Simulation summary

Task: estimate the r²SCAN+rVV10 result for a C atom (in C2H3O2; bonded to 2 O and C) of the adsorbed product of the step OH* + AcOH → OAc* + H2O on OH-terminated β-Ga₂O₃(010) with 5.8 terminal and 5.8 bridging hydroxyls per nm² (adsorbed at an areal density of 0.73/nm²) (remark: the product may have lower forms).
Answer: shortest C–O bond 1.26 Å, length of the longest carbon–oxygen bond 1.29 Å, bond distance R(C–C) 1.49 Å and height z (z = 0 at the top heavy atom of the adsorbate-free surface) 0.5 Å

Q: What does r²SCAN+rVV10//rev-vdW-DF2 give for CH₃NH₂_ads on platinum (111) (remark: the same calculation in rev-vdW-DF2 missed its lab check on binding energies)?
A: The Gibbs free energy change on adsorption (harmonic) at 200 °C and 10 Pa is -0.36 eV, the Gibbs free energy change on adsorption (harmonic) at 300 °C and 10 Pa is -0.12 eV and the Gibbs free energy change on adsorption (harmonic) at 400 °C and 10 Pa is 0.13 eV.

Q: What does r²SCAN+rVV10//rev-vdW-DF2 give for the reaction Ta(CH3)3Cl2* → Ta(CH2)(CH3)2Cl2* + H* on Si-terminated TaSi2(10-12) precovered with 6.5 CH3 per nm² (1.53 nm² cell) (remark: the same calculation in rev-vdW-DF2 missed its lab check on clean surfaces' barriers; the surface itself rearranges; the layer rearranges into a higher form than its reference, and a lower one may exist; a lower path, on which other bonds change too, may exist; it binds differently on the clean surface)?
A: The ΔE_a,app (covered − clean), with gas-phase reference states is 1.84 eV.

Task: estimate the HSE06-D3(BJ)//r²SCAN+rVV10 result for the etch step Br2(g) → Br (held as an anion, near the surface but with no covalent bond to it) + Br (on the site's own Ge and its neighbour Ge), with the surface's Ge-Ge parted (the first reaction of Br2 near the Ge-Ge back bond of (*Ge)(*GeH)2GeBr) on Ge(110) with one H on each top Ge atom (1.36 nm² slab cell) (remark: not checked against measurements).
Answer: energy of adsorption before the reaction step (negative if bound) -0.42 eV and reaction energy relative to the separated reactants 0.23 eV